First-principles data

L10 MnPd (-2.25% strain along the [110] axis, no transverse cell relaxation) was studied in TM, where its electronic DOS in a window of about ±0.4 eV centered on the Fermi energy equals 0.512 states/eV per atom, its largest on-site spin moment equals 3.854 Bohr magnetons, its strain energy equals 7.205 meV per atom and its σ (uniaxial, tension positive) equals -6.341 GPa. In experiments on unstrained MnPd (CuAuI type, P4/mmm), the ordered moment is 4.4 μB (for Mn, 298 K, neutron diffraction).
Within HSE06 hybrid DFT, Ti3TaMoAl in I4/mmm is found to have an electronic DOS in a window of about ±0.4 eV centered on the Fermi energy of 0.951 states/eV per atom.
Sc6CoNi3Zn2 in I4mm, tetragonal ((001) biaxial strain, ε = +0.8%) was studied in optB88-vdW, where its electronic DOS in a window of about ±0.4 eV centered on the Fermi energy equals 0.727 states/eV per atom.
MnV2S4 in P-1, triclinic (in the unit cell of MnCr2S4) was studied in r2SCAN meta-GGA, where its electronic DOS in a window of about ±0.4 eV centered on the Fermi energy equals 0.544 states/eV per atom and its largest on-site spin moment equals 4.222 Bohr magnetons.
Within r2SCAN meta-GGA, Sc8Zr2ZnHg in I4/mmm (-1% uniaxial strain along [110]) is found to have an electronic DOS in a window of about ±0.4 eV centered on the Fermi energy of 1.271 states/eV per atom, a strain energy of 0.449 meV per atom and a σ (uniaxial, tension positive) of -0.645 GPa.
Pd2InF8 in C2/m was studied in DFT-LDA, where its electronic DOS in a window of about ±0.4 eV centered on the Fermi energy equals 0.241 states/eV per atom.
Within LDA (VWN), YScC in P2/m, monoclinic is found to have an electronic DOS in a window of about ±0.4 eV centered on the Fermi energy of 0.847 states/eV per atom.
Within DFT-LDA, spinel Fe2PbO4 (remark: not the ground state) is found to have an electronic DOS in a window of about ±0.4 eV centered on the Fermi energy of 0.890 states/eV per atom, a near-E_F spin polarization of -23.78 % and a largest on-site spin moment of 3.779 Bohr magnetons.
LuPd2Ag in C2/m, monoclinic was studied in r²SCAN+SOC, where its electronic DOS in a window of about ±0.4 eV centered on the Fermi energy equals 0.355 states/eV per atom.
Within DFT-LDA, B2 ScRu in Pm-3m, cubic is found to have an electronic DOS in a window of about ±0.4 eV centered on the Fermi energy of 0.868 states/eV per atom.
ordered In0.5Ga0.5As in P4/nmm, tetragonal was studied in DFT (PBEsol) (remark: doubtful), where its electronic DOS in a window of about ±0.4 eV centered on the Fermi energy equals 0.356 states/eV per atom.
Within HSE06 hybrid DFT, Sr3TiAl2O9 in P-3m1, trigonal ((0001) biaxial strain, ε = +0.5%) is found to have an electronic DOS in a window of about ±0.4 eV centered on the Fermi energy of 0.401 states/eV per atom, a strain energy of 0.630 meV per atom and a mean in-plane normal stress in the tension-positive convention of 1.725 GPa.
Within DFT (PBEsol), Nb2MoW in Imm2 is found to have an electronic DOS in a window of about ±0.4 eV centered on the Fermi energy of 0.688 states/eV per atom, a frequency of the highest optical mode at Γ in the computed cell of 257.4 cm^-1 and a formation energy referenced to the Fd-3m phases of NbW and NbMo of -0.542 meV per atom.
Nb3MoV8 in P-4m2, tetragonal was studied in DFT (PBEsol), where its electronic DOS in a window of about ±0.4 eV centered on the Fermi energy equals 1.145 states/eV per atom, its modulus of rigidity (Hill average) equals 48.18 GPa, its Hill-averaged Young's modulus equals 134.2 GPa, its frequency of the highest optical mode at Γ in the computed cell equals 383.2 cm^-1, its formation energy referenced to the Fd-3m phases of NbV2 and MoV2 equals -13.98 meV per atom and its ν (Hill average) equals 0.392.
Sc2Pd2Zn in C2/m was studied in DFT (PBEsol), where its electronic DOS in a window of about ±0.4 eV centered on the Fermi energy equals 0.697 states/eV per atom.
Within r2SCAN meta-GGA, Y2ScPt6Pd3 in C2/m, monoclinic ((010) biaxial strain, ε = -1.5%) is found to have an electronic DOS in a window of about ±0.4 eV centered on the Fermi energy of 0.641 states/eV per atom, a strain energy of 7.299 meV per atom and a mean in-plane normal stress in the tension-positive convention of -4.747 GPa.